PBEsol run on ordered Ta0.5Nb0.5B (Amm2), sheared by +2.25% between the [001] and [100] axes finished: avg. NN distance r_NN = 2.119 angstrom, distance from niobium to the closest atom in its first coordination shell = 2.381 angstrom, longest Nb bond length in the first coordination shell = 2.557 angstrom
PBEsol run on 4H-SiC, (0001)-plane biaxial strain: +1.6% finished: energy relative to the unstrained structure = 9.255 meV atom⁻¹, avg. in-plane stress (+ = tension) = 8.973 GPa
MACE-MPA-0 (machine-learned potential) run on B2NP (P-6m2) (remark: doubtful: it includes the strain energy of another functional's geometry) finished: E_f = 0.08 eV/atom
r2SCAN run on LiCr3O8 (Pnnm), non-spin-polarized finished: energy relative to the FM-initialized state = 608.9 meV per Cr atom
PBE+D3(BJ) run on PtNiSe2 (R3m) finished: density ρ = 9.679 g/cc, avg. NN distance r_NN = 2.374 angstrom, lattice constant a = 3.641 angstrom, c-axis lattice parameter = 18.46 angstrom, avg. NN distance at the Se site (3 neighbors) = 2.374 angstrom
PET-OMat-S (machine-learned potential) run on ordered Ge0.75Sn0.25 (P63mc) (remark: without LO-TO splitting) finished: ω_max(Γ) = 252 1/cm
PBEsol run on Ta2O4S (C2/m), at 6 gigapascals finished: longest O bond length in the first coordination shell = 1.911 angstrom, ΔV/V = -5.281 %
PBE run on B2 RuAl (Pm-3m), (001)-plane biaxial strain: +3% finished: density of states within about 0.2 eV of the Fermi energy = 0.819 states/eV per atom, mean Fermi velocity ⟨v_F⟩ = 5.347 10⁵ m/s, energy relative to the unstrained structure = 24.06 meV atom⁻¹, avg. in-plane stress (+ = tension) = 9.137 GPa